| crystal | space group | system | theory | remark | result |
|---|---|---|---|---|---|
| antifluorite Ca₂Si | - | ε_[001] = +4.5%, uniaxial | GGA-PBEsol | - | ΔE vs. the undeformed cell 14.68 meV atom⁻¹; uniaxial normal stress (compression negative) 3.517 GPa |
| Cs₃Ag₂I | P4/mmm, no. 123 | - | GGA-PBEsol | - | calculated energy gap 0.2 eV |
| Ni3InSn2 | P6/mmm | -1.5% biaxial strain in the (0001) plane | r²SCAN | - | relative change in the (0001) interplanar spacing 0.843 % |
| ordered Sn₀.₄Si₀.₁Ge₀.₅ | R3m, no. 160 | - | r²SCAN | - | near-Fermi-level density of states (DOS, window half-width ≈ 0.4 eV) 0.052 states/eV per atom; maximum zone-centre vibrational frequency of the computational cell 378.8 cm^-1; mixing energy relative to Sn₂Si₃ and Sn₂Ge₃ in the R3m structure 2.492 meV atom⁻¹ |
| TiIrAgGa | F4̄3m, no. 216 | lattice parameters set to TiIrCuGa values | MS0 | - | calculated energy gap 0.0 eV |
| NiAs-type TiSe | P6₃/mmc, no. 194 | ε_biax = -2% in the (112̄0) plane | PET-MAD-S 1.6 (machine-learned potential) | without LO-TO splitting | maximum zone-center phonon frequency (no LO-TO splitting) 279 cm^-1 |
| ScHfTi₂N₄ | P2/m, no. 10 | - | HSEsol | - | calculated energy gap 0.0 eV |
| Mg₂GaSi | Amm2, no. 38 | - | r2SCAN+SOC | - | near-Fermi-level density of states (DOS, window half-width ≈ 0.2 eV) 0.164 states/eV per atom; average vF 9.941 10⁵ m/s |